Computed values

Calculations on the reaction [C6H4N3]* + Hf(NMe2)4 → NMe2* + [C6H4N3]Hf(NMe2)3* (Hf(NMe2)4 = tetrakis(dimethylamido)hafnium) at a full inhibitor layer of benzotriazole (bound by benzotriazole + OH* → C6H4N3* + H2O; 4.2 per nm²), less one molecule per cell, on amorphous HfO2 with 6.7 OH/nm² (1.19 nm² cell, gas at 10 Pa) with transition-state theory on rev-vdW-DF2//r2SCAN+rVV10 (remark: not checked against measurements; from a constrained structure, not a true saddle; in the adsorbed product the ligand only bridges to the surface; one patch of a glass that a learned potential made; the product can fall back, so it assumes a further step that takes 1 s; the top is only an upper limit; the top may be a constrained point on the way into the layer; the top of the way in, as none of the reaction's own was located; with estimated vibrations) yield a log10(r_net / s⁻¹) per site at 150 °C, competing reactions neglected of -15.7, a log10(r_net / s⁻¹) per site at 250 °C, competing reactions neglected of -15.1 and a log10(r_net / s⁻¹) per site at 350 °C, competing reactions neglected of -16.0.
With r2SCAN+rVV10, we obtain for the reaction [C6H5N]H* + Hf(NMe2)4 → [C6H5N]Hf(NMe2)3* + HNMe2 (Hf(NMe2)4 = tetrakis(dimethylamido)hafnium) at a full inhibitor layer of aniline (bound by aniline → C6H6N* + ½ H2; 4.0 per nm²) on 0.25 ML O(hcp)/Ru(0001) in the (2×2) phase (1.76 nm² cell) (remark: not checked against measurements; from a constrained structure, not a true saddle) an E_TS relative to the separated reactants of 3.47 eV and an activation energy from the adsorbed state of 4.19 eV.
With r2SCAN+rVV10, we obtain for the reaction Ru(tmm)(CO)3 → Ru(tmm)(CO)2* + CO* (Ru(tmm)(CO)3 = tricarbonyl(trimethylenemethane)ruthenium) at a full inhibitor layer of dichlorodimethylsilane (bound by SiMe2Cl2 → SiC2H6Cl* + Cl*; 1.7 per nm²), less one molecule per cell, on clean TiN(100) surface (1.78 nm² cell) (remark: not checked against measurements; from a constrained structure, not a true saddle; its electronic state is in doubt) an activation energy from the adsorbed state of 0.93 eV.
With transition-state theory on optB88-vdW//r2SCAN+rVV10, we obtain for the reaction O-H* + Ru(EtCp)2 → O-Ru(EtCp)* + EtCpH (Ru(EtCp)2 = bis(ethylcyclopentadienyl)ruthenium) at a full inhibitor layer of (dimethylamino)dimethyl(3,3,3-trifluoropropyl)silane (bound by SiMe2(C2H4CF3)(NMe2) + H* → SiC5H10F3* + C2H7N; 2.1 per nm²) on amorphous SiO2 with 4.1 OH/nm² (1.45 nm² cell, gas at 10 Pa) (remark: not checked against measurements; an unconfirmed saddle; one patch of a glass that a learned potential made; the slab has a lower form; with estimated vibrations) an Arrhenius activation energy of the reaction from the adsorbed state at 250 °C of 2.70 eV, a log10 k_fwd (k_fwd in s⁻¹, adsorbed reactant) at 250 °C of -15.0, a log10 k_r (reverse reaction, k_r in s⁻¹) at 250 °C of 6.0 and a lg of the reactive collision probability at the surface at 250 °C of -23.8.
Calculations on the reaction [C4H9S]* + SiH2(NEt2)2 → NEt2* + [C4H9S]SiH2(NEt2) (SiH2(NEt2)2 = bis(diethylamino)silane) at a full inhibitor layer of butanethiol (bound by BuSH → C4H9S* + ½ H2; 6.1 per nm²) on bare copper(111) (1.48 nm² cell, gas at 10 Pa) with transition-state theory on optB88-vdW//r2SCAN+rVV10 (remark: not checked against measurements; a surface atom is drawn up, over an unknown barrier; from a constrained structure, not a true saddle; the final products' energy is unknown; with estimated vibrations) yield a log10(r_net / s⁻¹) per site at 150 °C, competing reactions neglected of -30.7, a log10(r_net / s⁻¹) per site at 250 °C, competing reactions neglected of -25.4 and a log10(r_net / s⁻¹) per site at 350 °C, competing reactions neglected of -21.7.
Calculations on tricarbonyl(cycloheptatriene)molybdenum adsorbed on a full inhibitor layer of aniline (bound by aniline → C6H6N* + ½ H2; 2.7 per nm²), less one molecule per cell, on bare tungsten(110) (1.48 nm² cell, gas at 10 Pa) with transition-state theory on optB88-vdW//r2SCAN+rVV10 (remark: not checked against measurements; with estimated vibrations) yield a log10 of the equilibrium fractional coverage by the intact molecule at 250 °C, ignoring reactions of -4.1.